Relaxed structures from a DFT study of a Ge vacancy near the interface of pseudomorphic Ge on Si(001)

They can include metastable forms and reference structures, such as a clean host or a free molecule. Learned potentials proposed many of the starting structures, and made any amorphous part.

A periodic cell (Ge119Si120, charge -2), relaxed in r2SCAN:
239
Lattice="12.174 0 0 0 12.174 0 0 0 33.8162" pbc="T T T"
Ge 7.914 0.613 0.718
Ge 11.565 1.83 0.713
Ge 3.045 3.046 0.717
Ge 6.694 4.267 0.714
Ge 10.347 5.485 0.716
Ge 1.825 6.697 0.713
Ge 5.479 7.916 0.718
Ge 9.132 9.136 0.713
Ge 0.61 10.35 0.716
Ge 4.264 11.565 0.714
Ge 12.171 0.003 2.177
Ge 3.654 1.216 2.177
Ge 7.297 2.441 2.178
Ge 10.953 3.656 2.177
Ge 2.432 4.873 2.179
Ge 6.085 6.09 2.183
Ge 9.737 7.312 2.181
Ge 1.212 8.519 2.178
Ge 4.866 9.74 2.183
Ge 8.518 10.958 2.18
Ge 1.825 0.606 3.631
Ge 5.474 1.827 3.639
Ge 9.121 3.053 3.632
Ge 0.603 4.264 3.634
Ge 4.256 5.48 3.639
Ge 7.912 6.705 3.639
Ge 11.561 7.917 3.642
Ge 3.035 9.123 3.637
Ge 6.691 10.349 3.64
Ge 10.345 11.569 3.635
Ge 6.081 0 5.1
Ge 9.723 1.223 5.087
Ge 1.217 2.433 5.085
Ge 4.859 3.652 5.099
Ge 8.522 4.88 5.098
Ge 12.164 6.085 5.1
Ge 3.644 7.301 5.105
Ge 7.295 8.524 5.106
Ge 10.951 9.746 5.101
Ge 2.417 10.948 5.091
Ge 11.556 1.83 6.53
Ge 6.69 4.272 6.546
Ge 4.243 11.552 6.542
Ge 7.909 0.606 6.559
Ge 3.028 3.046 6.558
Ge 10.343 5.478 6.571
Ge 1.812 6.693 6.561
Ge 5.467 7.913 6.567
Ge 9.127 9.132 6.56
Ge 0.597 10.355 6.57
Ge 12.142 0.022 8.012
Ge 3.622 1.198 7.996
Ge 7.3 2.447 7.999
Ge 10.967 3.637 8.014
Ge 2.41 4.866 8.03
Ge 6.07 6.081 8.024
Ge 9.73 7.308 8.027
Ge 1.201 8.519 8.023
Ge 4.848 9.742 8.023
Ge 8.519 10.954 8.027
Ge 5.456 1.82 9.421
Ge 1.782 0.65 9.47
Ge 9.144 3.008 9.458
Ge 0.59 4.263 9.513
Ge 4.233 5.484 9.484
Ge 7.9 6.692 9.476
Ge 11.556 7.909 9.496
Ge 3.018 9.135 9.484
Ge 6.685 10.342 9.474
Ge 10.345 11.553 9.5
Ge 6.086 0.028 10.899
Ge 4.819 3.61 10.898
Ge 8.554 4.843 10.889
Ge 7.262 8.509 10.941
Ge 2.356 10.983 10.901
Ge 9.714 1.194 10.967
Ge 1.218 2.457 10.999
Ge 12.15 6.093 10.98
Ge 3.629 7.312 10.953
Ge 10.968 9.729 10.972
Ge 6.711 4.156 12.255
Ge 4.196 11.656 12.271
Ge 7.882 0.561 12.434
Ge 11.544 1.808 12.429
Ge 10.307 5.48 12.428
Ge 1.804 6.723 12.441
Ge 5.444 7.914 12.421
Ge 9.108 9.11 12.383
Ge 3.044 3.115 12.48
Ge 0.621 10.318 12.463
Ge 6.097 5.928 13.699
Ge 4.678 9.846 13.724
Ge 3.626 1.22 13.864
Ge 7.296 2.427 13.85
Ge 10.973 3.66 13.875
Ge 9.655 7.309 13.891
Ge 8.419 10.863 13.892
Ge 12.116 12.137 13.901
Ge 2.51 4.987 13.971
Ge 1.273 8.52 13.985
Ge 1.802 0.567 15.334
Ge 5.469 1.821 15.322
Ge 9.121 3.077 15.318
Ge 0.625 4.306 15.338
Ge 7.729 6.751 15.288
Ge 11.508 7.895 15.343
Ge 6.504 10.192 15.262
Ge 10.251 11.505 15.345
Ge 4.396 5.69 15.425
Ge 3.201 8.953 15.488
Ge 5.654 7.954 16.156
Ge 8.52 4.949 16.75
Ge 6.048 12.096 16.744
Ge 9.698 1.215 16.77
Ge 1.228 2.44 16.77
Ge 4.888 3.703 16.765
Ge 0.087 6.137 16.837
Ge 10.677 9.63 16.84
Ge 2.359 10.863 16.773
Si 2.14 6.818 17.926
Si 7.87 0.581 18.176
Si 11.554 1.823 18.16
Si 3.062 3.079 18.174
Si 6.731 4.279 18.179
Si 10.371 5.509 18.17
Si 0.473 10.278 18.177
Si 4.208 11.547 18.174
Si 8.72 8.99 18.324
Si 6.305 8.19 18.4
Si 2.453 4.987 19.426
Si 1.274 8.445 19.435
Si 3.656 1.23 19.515
Si 7.311 2.437 19.525
Si 10.97 3.667 19.515
Si 4.962 9.775 19.547
Si 12.16 12.16 19.511
Si 6.2 6.126 19.555
Si 9.741 7.285 19.591
Si 8.493 10.965 19.585
Si 0.66 4.293 20.833
Si 4.285 5.529 20.828
Si 3.075 9.119 20.826
Si 1.827 0.61 20.865
Si 5.481 1.843 20.889
Si 9.15 3.037 20.887
Si 11.627 7.914 20.857
Si 10.355 11.565 20.896
Si 7.973 6.642 20.991
Si 6.693 10.427 20.984
Si 1.232 2.456 22.212
Si 4.881 3.695 22.212
Si 0.019 6.084 22.23
Si 3.671 7.32 22.227
Si 10.988 9.729 22.23
Si 2.464 10.95 22.206
Si 6.091 0.065 22.315
Si 9.754 1.22 22.255
Si 8.563 4.823 22.315
Si 7.322 8.531 22.263
Si 7.937 0.639 23.641
Si 11.591 1.84 23.595
Si 3.058 3.061 23.58
Si 6.696 4.255 23.62
Si 10.394 5.469 23.629
Si 1.844 6.701 23.589
Si 5.488 7.923 23.608
Si 9.159 9.136 23.606
Si 0.639 10.352 23.586
Si 4.253 11.58 23.616
Si 0.022 0.006 24.951
Si 3.652 1.238 24.963
Si 7.313 2.45 24.998
Si 10.989 3.648 24.984
Si 2.45 4.877 24.956
Si 6.098 6.094 24.968
Si 9.76 7.306 24.968
Si 1.235 8.526 24.954
Si 4.878 9.75 24.967
Si 8.542 10.962 24.969
Si 1.834 0.622 26.327
Si 5.48 1.827 26.335
Si 9.149 3.059 26.339
Si 0.635 4.265 26.336
Si 4.271 5.482 26.325
Si 7.928 6.701 26.325
Si 11.584 7.921 26.324
Si 3.053 9.136 26.325
Si 6.708 10.354 26.324
Si 10.37 11.574 26.321
Si 6.094 0.001 27.691
Si 9.751 1.222 27.688
Si 1.23 2.44 27.698
Si 4.876 3.657 27.691
Si 8.535 4.882 27.696
Si 0.014 6.094 27.687
Si 3.66 7.308 27.686
Si 7.314 8.527 27.685
Si 10.971 9.747 27.685
Si 2.443 10.964 27.684
Si 7.922 0.613 29.047
Si 6.704 4.266 29.049
Si 1.836 6.702 29.05
Si 5.487 7.917 29.046
Si 9.141 9.137 29.044
Si 0.619 10.356 29.048
Si 4.267 11.567 29.05
Si 11.573 1.833 29.052
Si 3.054 3.047 29.057
Si 10.361 5.489 29.052
Si 0.006 0.006 30.411
Si 3.66 1.219 30.413
Si 7.311 2.439 30.409
Si 10.961 3.658 30.411
Si 2.439 4.875 30.412
Si 6.092 6.091 30.409
Si 9.746 7.314 30.41
Si 1.224 8.528 30.409
Si 4.875 9.741 30.409
Si 8.528 10.96 30.407
Si 1.831 0.612 31.773
Si 5.485 1.829 31.773
Si 9.134 3.05 31.772
Si 0.612 4.265 31.772
Si 4.265 5.483 31.772
Si 7.918 6.701 31.77
Si 11.571 7.921 31.771
Si 3.049 9.133 31.772
Si 6.701 10.351 31.769
Si 10.352 11.57 31.77
Si 6.092 0.001 33.128
Si 9.74 1.221 33.127
Si 1.22 2.438 33.128
Si 4.871 3.656 33.127
Si 8.523 4.875 33.128
Si 0 6.091 33.126
Si 3.655 7.307 33.129
Si 7.306 8.525 33.127
Si 10.96 9.745 33.127
Si 2.437 10.958 33.128

A periodic cell (Ge119Si120, charge -2), relaxed in r2SCAN:
239
Lattice="12.174 0 0 0 12.174 0 0 0 33.8162" pbc="T T T"
Ge 7.912 0.61 0.718
Ge 11.565 1.826 0.718
Ge 3.042 3.045 0.718
Ge 6.695 4.262 0.718
Ge 10.347 5.479 0.718
Ge 1.825 6.696 0.718
Ge 5.478 7.914 0.718
Ge 9.13 9.13 0.719
Ge 0.608 10.347 0.718
Ge 4.261 11.565 0.718
Ge 0 0 2.185
Ge 3.651 1.218 2.183
Ge 7.303 2.436 2.185
Ge 10.955 3.653 2.184
Ge 2.434 4.87 2.186
Ge 6.087 6.088 2.186
Ge 9.738 7.305 2.187
Ge 1.216 8.521 2.186
Ge 4.869 9.739 2.186
Ge 8.521 10.957 2.184
Ge 1.827 0.608 3.644
Ge 5.476 1.827 3.644
Ge 9.13 3.045 3.644
Ge 0.607 4.262 3.645
Ge 4.261 5.48 3.645
Ge 7.913 6.696 3.647
Ge 11.564 7.913 3.647
Ge 3.042 9.129 3.645
Ge 6.696 10.348 3.644
Ge 10.347 11.565 3.644
Ge 6.084 0.001 5.105
Ge 9.738 1.218 5.106
Ge 1.218 2.435 5.105
Ge 4.869 3.654 5.107
Ge 8.521 4.868 5.11
Ge 12.172 6.086 5.11
Ge 3.651 7.305 5.11
Ge 7.304 8.523 5.11
Ge 10.956 9.741 5.11
Ge 2.433 10.955 5.108
Ge 7.911 0.61 6.566
Ge 11.566 1.826 6.566
Ge 3.042 3.048 6.568
Ge 6.695 4.259 6.573
Ge 10.346 5.478 6.574
Ge 1.824 6.696 6.571
Ge 5.479 7.914 6.571
Ge 9.13 9.132 6.574
Ge 0.607 10.35 6.573
Ge 4.26 11.561 6.568
Ge 0.002 0.006 8.035
Ge 3.651 1.218 8.023
Ge 7.301 2.429 8.035
Ge 10.958 3.648 8.033
Ge 2.434 4.871 8.036
Ge 6.085 6.086 8.034
Ge 9.738 7.305 8.038
Ge 1.217 8.523 8.034
Ge 4.869 9.738 8.036
Ge 8.518 10.962 8.033
Ge 1.828 0.626 9.492
Ge 5.474 1.809 9.492
Ge 9.131 3.039 9.493
Ge 0.605 4.266 9.5
Ge 4.26 5.483 9.498
Ge 7.91 6.696 9.499
Ge 11.566 7.914 9.499
Ge 3.042 9.127 9.498
Ge 6.697 10.344 9.5
Ge 10.345 11.57 9.494
Ge 4.873 3.641 10.941
Ge 2.43 10.969 10.941
Ge 9.738 1.218 10.967
Ge 1.236 2.453 10.97
Ge 8.523 4.865 10.954
Ge 0.01 6.094 10.969
Ge 3.651 7.305 10.968
Ge 7.292 8.516 10.969
Ge 10.954 9.744 10.954
Ge 6.066 12.156 10.971
Ge 7.904 0.595 12.421
Ge 11.572 1.841 12.421
Ge 3.06 3.086 12.438
Ge 6.691 4.26 12.405
Ge 10.345 5.488 12.419
Ge 1.828 6.705 12.446
Ge 5.475 7.905 12.446
Ge 9.132 9.122 12.419
Ge 0.612 10.35 12.405
Ge 4.242 11.523 12.439
Ge 12.168 -0.001 13.868
Ge 3.651 1.218 13.857
Ge 7.308 2.437 13.868
Ge 11.001 3.683 13.886
Ge 2.583 4.945 13.935
Ge 6 6.028 13.891
Ge 9.738 7.305 13.899
Ge 1.303 8.581 13.892
Ge 4.719 9.664 13.937
Ge 8.475 10.927 13.886
Ge 1.836 0.58 15.33
Ge 5.467 1.857 15.33
Ge 9.15 3.063 15.317
Ge 0.696 4.311 15.319
Ge 7.858 6.692 15.305
Ge 11.618 7.918 15.305
Ge 6.606 10.299 15.319
Ge 10.326 11.547 15.317
Ge 4.208 5.891 15.572
Ge 3.093 8.718 15.575
Ge 4.881 3.773 16.7
Ge 2.421 10.837 16.7
Ge 9.738 1.218 16.77
Ge 1.259 2.45 16.767
Ge 8.596 4.914 16.777
Ge 0.285 6.194 16.801
Ge 7.018 8.416 16.802
Ge 10.88 9.696 16.777
Ge 6.043 12.161 16.767
Si 10.497 5.537 18.137
Si 2.326 6.92 18.101
Si 4.98 7.692 18.104
Si 8.98 9.073 18.137
Si 7.891 0.598 18.156
Si 11.585 1.838 18.156
Si 3.103 3.083 18.159
Si 6.722 4.27 18.159
Si 0.581 10.34 18.159
Si 4.199 11.528 18.159
Si 12.165 -0.001 19.507
Si 3.651 1.219 19.499
Si 7.312 2.437 19.508
Si 10.99 3.679 19.502
Si 2.497 4.952 19.473
Si 6.044 6.088 19.503
Si 9.739 7.305 19.5
Si 1.26 8.522 19.502
Si 4.806 9.66 19.474
Si 8.487 10.932 19.501
Si 0.654 4.301 20.836
Si 7.897 6.692 20.845
Si 11.58 7.918 20.845
Si 6.649 10.309 20.837
Si 1.824 0.618 20.869
Si 5.479 1.818 20.869
Si 9.146 3.054 20.856
Si 4.28 5.444 20.915
Si 3.022 9.166 20.915
Si 10.331 11.556 20.856
Si 9.739 1.218 22.218
Si 1.226 2.459 22.212
Si 8.513 4.871 22.218
Si 0.001 6.095 22.219
Si 3.651 7.305 22.234
Si 7.302 8.515 22.219
Si 10.964 9.739 22.218
Si 6.077 12.152 22.213
Si 4.876 3.625 22.263
Si 2.427 10.985 22.263
Si 7.907 0.602 23.575
Si 11.57 1.834 23.575
Si 3.04 3.035 23.606
Si 6.704 4.253 23.602
Si 10.345 5.48 23.578
Si 1.824 6.699 23.593
Si 5.479 7.911 23.593
Si 9.132 9.13 23.578
Si 0.599 10.357 23.602
Si 4.263 11.575 23.606
Si 10.954 3.653 24.945
Si 9.739 7.305 24.946
Si 8.523 10.956 24.945
Si 12.169 0.012 24.955
Si 3.652 1.218 24.972
Si 7.308 2.424 24.955
Si 2.431 4.871 24.956
Si 6.088 6.085 24.956
Si 1.215 8.525 24.956
Si 4.872 9.739 24.956
Si 1.822 0.607 26.324
Si 5.481 1.829 26.324
Si 9.133 3.039 26.314
Si 0.604 4.26 26.314
Si 4.26 5.479 26.317
Si 7.915 6.696 26.314
Si 11.562 7.914 26.314
Si 3.043 9.131 26.317
Si 6.699 10.35 26.314
Si 10.344 11.571 26.314
Si 6.088 0 27.681
Si 9.739 1.218 27.683
Si 1.215 2.436 27.681
Si 4.87 3.655 27.683
Si 8.522 4.868 27.676
Si 12.171 6.087 27.678
Si 3.652 7.305 27.679
Si 7.306 8.523 27.678
Si 10.955 9.742 27.676
Si 2.433 10.954 27.683
Si 7.912 0.61 29.045
Si 11.565 1.825 29.045
Si 3.042 3.045 29.043
Si 6.697 4.263 29.043
Si 10.346 5.477 29.041
Si 1.824 6.695 29.041
Si 5.479 7.915 29.041
Si 9.131 9.132 29.041
Si 0.606 10.346 29.043
Si 4.261 11.565 29.043
Si 0 -0.001 30.407
Si 3.652 1.218 30.405
Si 7.303 2.437 30.407
Si 10.955 3.652 30.406
Si 2.434 4.87 30.406
Si 6.087 6.089 30.405
Si 9.739 7.305 30.404
Si 1.216 8.52 30.405
Si 4.87 9.739 30.405
Si 8.522 10.957 30.406
Si 1.826 0.608 31.77
Si 5.477 1.827 31.77
Si 9.13 3.044 31.77
Si 0.607 4.261 31.769
Si 4.26 5.479 31.768
Si 7.913 6.698 31.769
Si 11.564 7.912 31.769
Si 3.042 9.13 31.768
Si 6.696 10.348 31.769
Si 10.347 11.565 31.77
Si 6.087 0.001 33.127
Si 9.738 1.218 33.128
Si 1.216 2.435 33.127
Si 4.868 3.654 33.128
Si 8.521 4.871 33.128
Si 12.173 6.087 33.128
Si 3.651 7.305 33.128
Si 7.304 8.523 33.128
Si 10.956 9.738 33.128
Si 2.434 10.956 33.128

A periodic cell (Ge119Si120, charge -1, net moment 1 μB), relaxed in r2SCAN:
239
Lattice="12.174 0 0 0 12.174 0 0 0 33.8162" pbc="T T T"
Ge 7.914 0.611 0.717
Ge 11.564 1.829 0.713
Ge 3.044 3.045 0.716
Ge 6.694 4.266 0.714
Ge 10.347 5.485 0.716
Ge 1.824 6.696 0.713
Ge 5.479 7.915 0.717
Ge 9.13 9.133 0.715
Ge 0.609 10.349 0.716
Ge 4.263 11.564 0.714
Ge 12.166 0.001 2.175
Ge 3.65 1.214 2.175
Ge 7.295 2.437 2.176
Ge 10.949 3.653 2.176
Ge 2.429 4.87 2.178
Ge 6.081 6.087 2.182
Ge 9.732 7.308 2.182
Ge 1.207 8.516 2.177
Ge 4.861 9.737 2.181
Ge 8.514 10.955 2.179
Ge 1.821 0.602 3.627
Ge 5.471 1.822 3.636
Ge 9.118 3.048 3.63
Ge 0.6 4.259 3.632
Ge 4.253 5.475 3.637
Ge 7.906 6.696 3.64
Ge 11.557 7.913 3.64
Ge 3.031 9.118 3.633
Ge 6.687 10.344 3.636
Ge 10.34 11.563 3.633
Ge 9.718 1.217 5.083
Ge 1.211 2.427 5.082
Ge 4.854 3.645 5.095
Ge 8.511 4.868 5.099
Ge 12.157 6.079 5.097
Ge 3.637 7.295 5.101
Ge 7.287 8.518 5.101
Ge 10.945 9.741 5.1
Ge 2.41 10.942 5.085
Ge 6.073 12.167 5.095
Ge 11.551 1.82 6.526
Ge 4.235 11.542 6.535
Ge 7.901 0.601 6.552
Ge 3.024 3.038 6.552
Ge 6.68 4.256 6.551
Ge 10.335 5.469 6.565
Ge 1.804 6.685 6.557
Ge 5.46 7.905 6.561
Ge 9.118 9.126 6.554
Ge 0.592 10.349 6.566
Ge 12.137 0.014 8.011
Ge 3.613 1.187 7.988
Ge 7.286 2.426 8.007
Ge 10.957 3.626 8.006
Ge 2.405 4.856 8.021
Ge 6.06 6.072 8.018
Ge 9.719 7.3 8.017
Ge 1.193 8.511 8.017
Ge 4.839 9.732 8.016
Ge 8.508 10.95 8.018
Ge 5.44 1.787 9.429
Ge 1.779 0.644 9.469
Ge 9.137 2.996 9.453
Ge 0.584 4.248 9.498
Ge 4.224 5.474 9.477
Ge 7.891 6.681 9.467
Ge 11.543 7.902 9.483
Ge 3.011 9.124 9.478
Ge 6.674 10.34 9.463
Ge 10.333 11.55 9.489
Ge 4.808 3.593 10.883
Ge 8.546 4.833 10.88
Ge 3.613 7.298 10.948
Ge 7.255 8.507 10.921
Ge 2.349 10.971 10.897
Ge 6.057 12.166 10.923
Ge 9.706 1.184 10.966
Ge 1.208 2.451 10.996
Ge 12.143 6.08 10.954
Ge 10.944 9.722 10.955
Ge 6.705 4.124 12.233
Ge 4.169 11.597 12.313
Ge 7.869 0.551 12.43
Ge 11.537 1.798 12.428
Ge 10.313 5.461 12.406
Ge 1.778 6.718 12.428
Ge 5.444 7.898 12.399
Ge 9.089 9.107 12.371
Ge 0.591 10.327 12.436
Ge 3.043 3.105 12.472
Ge 6.108 5.914 13.659
Ge 7.298 2.42 13.848
Ge 9.686 7.304 13.849
Ge 4.631 9.751 13.78
Ge 3.619 1.209 13.866
Ge 10.978 3.654 13.869
Ge 8.414 10.859 13.888
Ge 12.106 12.127 13.903
Ge 2.505 4.994 13.961
Ge 1.212 8.524 13.953
Ge 7.806 6.642 15.213
Ge 6.474 10.238 15.242
Ge 1.8 0.546 15.33
Ge 5.457 1.857 15.315
Ge 9.131 3.057 15.313
Ge 0.633 4.293 15.333
Ge 11.487 7.892 15.338
Ge 10.242 11.493 15.35
Ge 4.41 5.765 15.372
Ge 3.077 8.854 15.523
Ge 5.96 7.959 16.15
Ge 9.704 1.206 16.773
Ge 1.234 2.427 16.773
Ge 4.885 3.768 16.766
Ge 8.544 4.916 16.761
Ge 0.077 6.131 16.821
Ge 10.669 9.624 16.849
Ge 2.345 10.838 16.789
Ge 6.034 12.126 16.759
Si 2.094 6.854 17.925
Si 7.875 0.589 18.182
Si 11.556 1.828 18.164
Si 3.062 3.101 18.166
Si 6.738 4.293 18.186
Si 10.38 5.516 18.18
Si 0.454 10.29 18.191
Si 4.197 11.551 18.176
Si 6.357 8.204 18.435
Si 8.753 9.009 18.372
Si 2.467 5.011 19.419
Si 12.161 0.001 19.523
Si 3.66 1.246 19.512
Si 7.316 2.446 19.529
Si 10.978 3.673 19.519
Si 1.269 8.473 19.454
Si 4.976 9.787 19.544
Si 6.221 6.134 19.569
Si 9.759 7.286 19.611
Si 8.503 10.988 19.608
Si 0.668 4.313 20.83
Si 4.296 5.545 20.83
Si 3.089 9.13 20.828
Si 1.834 0.626 20.866
Si 5.486 1.852 20.89
Si 9.156 3.048 20.891
Si 11.635 7.92 20.878
Si 10.364 11.584 20.913
Si 7.988 6.65 21.008
Si 6.699 10.438 20.994
Si 1.24 2.473 22.211
Si 4.886 3.706 22.212
Si 0.029 6.09 22.243
Si 3.679 7.332 22.232
Si 10.994 9.742 22.241
Si 2.474 10.964 22.205
Si 6.094 0.077 22.321
Si 9.759 1.237 22.266
Si 8.571 4.829 22.326
Si 7.33 8.542 22.271
Si 7.941 0.649 23.647
Si 11.599 1.856 23.599
Si 3.065 3.072 23.582
Si 6.7 4.262 23.624
Si 10.401 5.476 23.639
Si 1.854 6.709 23.597
Si 5.494 7.932 23.614
Si 9.165 9.146 23.614
Si 0.649 10.363 23.588
Si 4.258 11.591 23.622
Si 0.03 0.018 24.951
Si 3.656 1.248 24.967
Si 7.316 2.458 25.004
Si 10.995 3.657 24.993
Si 2.457 4.885 24.962
Si 6.102 6.102 24.972
Si 9.765 7.314 24.973
Si 1.242 8.536 24.958
Si 4.883 9.759 24.971
Si 8.546 10.972 24.975
Si 1.839 0.631 26.331
Si 5.484 1.834 26.34
Si 9.153 3.066 26.343
Si 0.642 4.273 26.342
Si 4.277 5.489 26.331
Si 7.932 6.708 26.329
Si 11.59 7.929 26.327
Si 3.059 9.143 26.33
Si 6.713 10.362 26.329
Si 10.377 11.584 26.322
Si 6.096 0.007 27.695
Si 9.755 1.229 27.69
Si 1.234 2.447 27.703
Si 4.879 3.663 27.696
Si 8.538 4.888 27.699
Si 0.018 6.102 27.691
Si 3.664 7.315 27.69
Si 7.317 8.533 27.688
Si 10.975 9.755 27.686
Si 2.447 10.972 27.686
Si 7.926 0.618 29.049
Si 5.491 7.922 29.049
Si 9.145 9.143 29.045
Si 11.575 1.839 29.055
Si 3.058 3.052 29.061
Si 6.708 4.271 29.052
Si 10.364 5.495 29.054
Si 1.839 6.707 29.054
Si 0.622 10.361 29.05
Si 4.27 11.572 29.053
Si 0.007 0.009 30.413
Si 3.662 1.222 30.416
Si 7.313 2.442 30.411
Si 10.962 3.663 30.413
Si 2.441 4.879 30.415
Si 6.094 6.095 30.411
Si 9.748 7.318 30.411
Si 1.226 8.533 30.411
Si 4.876 9.744 30.412
Si 8.529 10.964 30.409
Si 1.832 0.615 31.775
Si 5.487 1.831 31.774
Si 9.135 3.052 31.773
Si 0.613 4.268 31.774
Si 4.266 5.486 31.773
Si 7.919 6.704 31.771
Si 11.572 7.923 31.772
Si 3.05 9.136 31.774
Si 6.702 10.353 31.771
Si 10.353 11.572 31.772
Si 6.091 0.002 33.128
Si 9.739 1.222 33.127
Si 1.219 2.44 33.129
Si 4.87 3.657 33.127
Si 8.522 4.877 33.129
Si -0.001 6.093 33.127
Si 3.653 7.309 33.13
Si 7.305 8.526 33.128
Si 10.958 9.745 33.129
Si 2.436 10.96 33.129
